When Ag1 Ca1 Zn1(210) surface (space group Pnma, orthorhombic) is calculated with r²SCAN, the specific surface energy is 0.8 J m-2.
We ran r²SCAN+rVV10 on O4 Sn1 Zr1(111) surface (space group P2/c, monoclinic) and found that its specific surface energy is 1.5 J m-2.
We ran r²SCAN on the (10-14) surface of ecandrewsite (ZnTiO3) and found that its specific surface energy is 0.9 J m-2.
When In2 Se4 Te1(20-1) surface (space group C2/m, monoclinic) is calculated with r²SCAN+rVV10, the specific surface energy is 0.1 J m-2.
We ran r²SCAN on B1 LaN(210) surface and found that its specific surface energy is 0.9 J m-2.
We ran r²SCAN on Co1 Pd2(013) surface (space group Immm, orthorhombic) and found that its specific surface energy is 1.5 J m-2.
We ran r²SCAN on Ba3 Mn2 O8(01-15) surface (space group R-3m, rhombohedral) and found that its specific surface energy is 0.6 J m-2.
When O8 Sn1 Zr3(111) surface (space group P-43m, cubic) is calculated with GGA-PBEsol, the specific surface energy is 1.2 J m-2.
We ran r²SCAN on Fe3 Mn1 Si4(11-20) surface (space group R3, rhombohedral) and found that its specific surface energy is 2.0 J m-2.
We ran r²SCAN on Fe4 Mn1(001) surface (space group Fmmm, orthorhombic) and found that its specific surface energy is 2.1 J m-2.
When the (10-14) surface of KLaTe2 (space group R-3m) is calculated with r²SCAN, the specific surface energy is 0.3 J m-2.
We ran r²SCAN on Ba5 Bi2 O2(010) surface (space group Ima2, orthorhombic) and found that its specific surface energy is 0.5 J m-2.
When P4 Sc5 Se1(001) surface (space group I4/m, tetragonal) is calculated with r²SCAN, the specific surface energy is 0.8 J m-2.
When Mg1 Te2 Zn1(102) surface (space group I-42d, tetragonal) is calculated with r²SCAN+rVV10, the specific surface energy is 0.5 J m-2.
We ran r²SCAN on Co6 Fe5 Mn1(100) surface (space group Immm, orthorhombic) and found that its specific surface energy is 2.7 J m-2.
We ran r²SCAN on Rh5 Zr3(110) surface (space group Cmcm, orthorhombic) and found that its specific surface energy is 2.0 J m-2.
We ran r²SCAN on Ag15 Na2 Sr2(01-11) surface (space group R-3m, rhombohedral) and found that its specific surface energy is 0.8 J m-2.
When the (110) surface of HfNb2Mo (space group Fm-3m) is calculated with r²SCAN, the specific surface energy is 2.1 J m-2.
We ran r²SCAN on the (011) surface of MnP-type ZrTe (space group Pnma) and found that its specific surface energy is 0.9 J m-2.
We ran r²SCAN+rVV10 on Ag2 Al1 B1 S4(110) surface (space group I-4, tetragonal) and found that its specific surface energy is 0.9 J m-2.
We ran r²SCAN on the (111) surface of Ba2PdGa7 (space group P-4m2) and found that its specific surface energy is 0.8 J m-2.
When C14 ScFe2(10-10) surface (space group P6_3/mmc, hexagonal) is calculated with r²SCAN, the specific surface energy is 1.8 J m-2.
We ran r²SCAN on C15 CaPd2(111) surface (space group Fd-3m, cubic) and found that its specific surface energy is 1.2 J m-2.
When Bi5 In1 Na2(213) surface (space group I4/mmm, tetragonal) is calculated with r²SCAN+rVV10, the specific surface energy is 0.4 J m-2.